{"formula": "Na3InO3 (sodium indium oxide)", "sg": "No. 14", "xc": "DFT-r2SCAN", "shear modulus [GPa]": 24, "Young's modulus [GPa]": 62}